With PW91, we obtain for the (010) surface of marcasite-type FeP2 [Pnnm] (11.3 Å film) (remark: doubtful) an E$_{vac}$ − E$_{CBM}$ of 5.14 eV.
With DFT (PBE), we obtain for rhombohedral aluminum gallium oxide AlGaO$_3$(11$\bar{2}$0) [R3c] (slab thickness = 9.7 Å) an E$_{vac}$ − E$_{CBM}$ of 4.69 eV.